DFT results

crystal; symmetry; method; result
Li₂SbAsS₄; Imma; r²SCAN; "Sb 5s orbital occupancy per atom 1.9; occupied Sb 5s band center relative to the valence band maximum -7.91 eV; Sb 5p orbital occupancy per atom 2.2; As 4s orbital occupancy per atom 2.0; occupied As 4s band center relative to the valence band maximum -10.20 eV; As 4p orbital occupancy per atom 2.5"
V₂MoMn₃; P4/mmm; r²SCAN; E_f -0.07 eV atom⁻¹
Ba₂InZrTe₅; Cmc2₁; HSE06; theoretical band-gap energy 0.20 eV
Co₂NiSi₂; P4/mbm; r²SCAN; V/N 10.8 Å^3/atom
MnAuAl2; P4/mmm; r²SCAN; net magnetic moment μ 0.00 μ_B/atom
BaIrIn3; Pm-3m; r²SCAN; K_0 70 GPa
K₃Ac₂InS₆; C2/m; r²SCAN+rVV10; "d_NN(In–S) 2.72 angstrom; d_NN(Ac–S) 2.98 angstrom; d_NN(K–S) 3.16 angstrom"
Ba₃Dy₂O₅Cl₂; I4/mmm; r²SCAN; "Cl 3p orbital occupancy per atom 5.7; occupied Cl 3p band center relative to the valence band maximum -2.76 eV"
MgB3O3(OH)5·5H2O; P-1; r²SCAN+rVV10; "stiffness coefficient c44 15.4 GPa; stiffness coefficient c55 21.4 GPa; stiffness coefficient c66 18.6 GPa; stiffness coefficient c14 0.8 GPa; stiffness coefficient c15 0.8 GPa; stiffness coefficient c16 -2.1 GPa"
AlB2-type MnB2; P6/mmm; r²SCAN; "partial DOS of Mn 3d states at E_F per eV and Mn atom 0.15; partial DOS of B 2p states at E_F per eV and B atom 0.031"
La3Sc2Zn3; Immm; r²SCAN; "average La Bader charge 0.98 e; average Sc Bader charge 0.67 e; average Zn Bader charge -1.43 e"
CuC3NH4I; P-1; r²SCAN+rVV10; "m*_e (∥ layers) 4.2 m_0; electron effective mass m_n* (density of states) 6.0 m_0; conduction-band effective DOS at 300 K 3.7e+20 cm^-3; energy separation to the next conduction band 1.52 eV; hole effective mass 3.7 m_0; in-plane m_h* 3.1 m_0"